[DFT-r2SCAN] BaLuIO6 (P312): distance to the next valence band = 0.12 eV